{"compound": "Cu4FeGaRh4O11", "space_group": "P3m1, No. 156", "method": "r2SCAN+U", "ΔHf [eV atom⁻¹]": -1.10}
{"compound": "Zn3Ti2N4", "space_group": "I4/mmm", "method": "r2SCAN", "mass per unit volume [g/cm³]": 6.16, "signed distance to the hull of all other phases (positive above) [meV per atom]": 239, "cohesive energy Ec [eV atom⁻¹]": 4.37, "density of states at the Fermi level [per eV per atom]": 0.45}
{"compound": "Y2MoN3", "space_group": "Immm, No. 71", "method": "r2SCAN", "ΔHf [eV atom⁻¹]": -1.38}
{"compound": "Ca2CdO3", "space_group": "I4/mmm", "method": "GW (G0W0@HSE06)", "calculated band gap [eV]": 3.78}
{"compound": "YFeZnGe2", "space_group": "P3m1, No. 156", "method": "r2SCAN", "cell volume per atom [Å^3/atom]": 19.7}
{"compound": "NiGe2O5", "space_group": "P63/mmc", "method": "r2SCAN+U", "remark": "the magnetic order is undecided", "largest atomic magnetic moment [μ_B]": 1.72, "μ_0M_s [T]": 0.28, "energy by which FM order is favored over the best competing order [meV per magnetic atom]": 0.0}
{"compound": "MgMo3Co4Ge4", "space_group": "P-43m", "system": "(100) surface, no spin", "method": "r2SCAN+rVV10", "surface energy per unit area [J/m²]": 2.74}
{"compound": "CuAl2PN4(110) surface", "space_group": "Pmn21, No. 31", "method": "r2SCAN", "surface energy per unit area [J/m²]": 1.81}
{"compound": "Sc3NbFe4Co2Be2", "space_group": "Cm", "method": "BEEF-vdW", "largest atomic magnetic moment [μ_B]": 1.88, "μ_0M_s [T]": 0.00, "modulus of the electron spin polarization P(EF) [%]": 10, "energy by which FM order is favored over the best competing order [meV per magnetic atom]": -8}
{"compound": "Ca3AsP", "space_group": "Pnma, No. 62", "method": "HSE06", "calculated minimum direct band gap [eV]": 1.52}
{"compound": "BiInWSe5", "space_group": "P1, No. 1", "method": "r2SCAN+rVV10", "mass per unit volume [g/cm³]": 7.39, "signed distance to the hull of all other phases (positive above) [meV per atom]": 43, "cohesive energy Ec [eV atom⁻¹]": 3.92}
{"compound": "CaLaCo2Ni6B2", "space_group": "Cmmm, No. 65", "method": "r2SCAN", "largest atomic magnetic moment [μ_B]": 1.81, "μ_0M_s [T]": 0.00, "modulus of the electron spin polarization P(EF) [%]": 0.00, "energy by which FM order is favored over the best competing order [meV per magnetic atom]": -60}
{"compound": "Cu2MgGeTe4", "space_group": "I-42m, No. 121", "method": "r2SCAN+rVV10", "net spin moment [μB per atom]": 0.00}
{"compound": "La4Zn5P", "space_group": "P2/m, No. 10", "method": "r2SCAN", "remark": "the magnetic order is undecided", "net spin moment [μB per atom]": 0.05}
{"compound": "La2SiO4", "space_group": "P-1, No. 2", "method": "r2SCAN", "net spin moment [μB per atom]": 0.00}
{"compound": "RbTlGe2Te3", "space_group": "P213", "system": "no spin", "method": "r2SCAN+rVV10", "ΔHf [eV atom⁻¹]": -0.32}
{"compound": "Cu2FeRh3O7", "space_group": "P-1, No. 2", "method": "r2SCAN+U", "mass per unit volume [g/cm³]": 6.58, "signed distance to the hull of all other phases (positive above) [meV per atom]": 64}
{"compound": "CoNi5", "space_group": "F-43m, No. 216", "method": "r2SCAN", "mass per unit volume [g/cm³]": 8.79, "signed distance to the hull of all other phases (positive above) [meV per atom]": 260, "cohesive energy Ec [eV atom⁻¹]": 4.41, "density of states at the Fermi level [per eV per atom]": 1.20}
{"compound": "Sn2GeAs4", "space_group": "C2/m, No. 12", "system": "without spin polarization", "method": "r2SCAN+rVV10", "ΔHf [eV atom⁻¹]": -0.02}
{"compound": "MgInGaSe4(101) surface", "space_group": "I-4, No. 82", "method": "r2SCAN+rVV10", "remark": "may be polar", "surface energy per unit area [J/m²]": 0.62}
{"compound": "LuTaRu4Sn2", "space_group": "I41/amd, No. 141", "method": "r2SCAN", "ΔHf [eV atom⁻¹]": -0.53}
{"compound": "VCrAl", "space_group": "P3m1, No. 156", "method": "r2SCAN", "cell volume per atom [Å^3/atom]": 14.2}
{"compound": "Pd3Se2", "space_group": "R32, No. 155", "method": "r2SCAN", "net spin moment [μB per atom]": 0.00}
{"compound": "ScGaSb2", "space_group": "Cmcm, No. 63", "method": "r2SCAN+rVV10", "cell volume per atom [Å^3/atom]": 24.3}